Compound, Case, Method, Remark, Bond dissociation energy at 0 K [eV]
dissociation of BH2Br into BHBr and H in the gas phase, -, ωB97M-V//ωB97X-D3(BJ), not checked against measurements, 4.49
gas-phase dissociation CoCp(PH3) → Co(PH3) + Cp, -, B2GP-PLYP-D3(BJ)//ωB97X-D3(BJ), not checked against measurements; a ground state's spin is unsure, 4.07
gas-phase dissociation BCl2(NHMe) → BCl2 + NHMe, -, CCSD(T)//ωB97X-D3(BJ), not checked against measurements, 5.61
gas-phase dissociation BCl2(SMe) → BCl2 + SMe, -, CCSD(T)//ωB97X-D3(BJ), not checked against measurements, 4.43
dissociation of SeOCl2 into SeOCl and Cl in the gas phase, -, ωB97M-V//ωB97X-D3(BJ), not checked against measurements, 2.15
dissociation of SnFCl into SnF and Cl in the gas phase, -, ωB97M-V//ωB97X-D3(BJ), not checked against measurements, 4.03
dissociation of CCl2 into CCl and Cl in the gas phase, -, B2GP-PLYP-D3(BJ)//ωB97X-D3(BJ), not checked against measurements, 3.21
the gas-phase dissociation SiH(OEt) → Si(OEt) + H, -, B2GP-PLYP-D3(BJ)//ωB97X-D3(BJ), not checked against measurements, 3.08
the gas-phase dissociation AlH3(NHMe2) → AlH2(NHMe2) + H, -, B2GP-PLYP-D3(BJ)//ωB97X-D3(BJ), not checked against measurements, 3.68
gas-phase dissociation Mo(CO)(PMe3) → Mo(CO) + PMe3, -, r2SCAN-D4//ωB97X-D3(BJ), not checked against measurements, 1.68
the gas-phase dissociation InMe2(CF3) → InMe(CF3) + CH3, -, B2GP-PLYP-D3(BJ)//ωB97X-D3(BJ), not checked against measurements, 2.65
CF3CH2OH(g) dissociating to CF3CH2(g) and OH(g), "parent molecule: 2,2,2-trifluoroethanol", ωB97M-V//ωB97X-D3(BJ), not checked against measurements, 4.03
gas-phase dissociation HfEtCl2 → HfEtCl + Cl, -, PBE0-D3(BJ)//ωB97X-D3(BJ), not checked against measurements; the spin-orbit correction may lower a closed shell slightly too much, 5.34
gas-phase dissociation SiMe3(StBu) → SiMe3 + StBu, -, r2SCAN-D4//ωB97X-D3(BJ), not checked against measurements, 3.64
gas-phase dissociation EtCHO → CH3CH2CO + H, parent molecule: propanal, CCSD(T)//ωB97X-D3(BJ), not checked against measurements, 3.78
the gas-phase dissociation YCl2(NEtMe) → YCl(NEtMe) + Cl, -, B2GP-PLYP-D3(BJ)//ωB97X-D3(BJ), not checked against measurements, 5.36